First-principles data

| Formula | Case | Functional | Remark | Quadrupole coupling C_Q of ⁶⁷Zn [MHz] |
|---|---|---|---|---|
| low-density amorphous InGaZnO₄ (5.53 g/cm³) | Zn atom (bonded to 3 O; to 4 O without the defect; 2.97 Å from the defect) at an O vacancy holding one H (charge -1; as H on metal; the missing O was bonded to 1 In, 1 Ga and 1 Zn; nearest metals Zn at 1.8 Å, In at 2.4 Å, Ga at 2.8 Å, In at 2.9 Å and Zn at 3.0 Å) | HSE06 on r2SCAN geometries | such values missed their lab check; a learned potential made the glass; metals trap two of the electrons, and in HSE06 such forms are almost never as stable as charge +1; includes a lasting rearrangement of the glass | -11.0 |